Within DFT-r2SCAN, SrCuAgSiSSe3 (space group P1) (remark: without LO-TO splitting) is found to have a top optical phonon of 491 cm⁻¹.
orthorhombic In2GaAl2Sb5 (space group Imm2) was studied in DFT-PBEsol (remark: without LO-TO splitting), where its top optical phonon equals 317 cm⁻¹.
Within PET-OMat-S+D3(BJ) (machine-learned potential), rhombohedral Mg2Cd2ZnTe5 (space group R3m) (remark: without LO-TO splitting) is found to have a top optical phonon of 281 cm⁻¹.
Within DFT-PBEsol, orthorhombic CaLaCu (space group Cmcm) (remark: without LO-TO splitting) is found to have a top optical phonon of 158 cm⁻¹.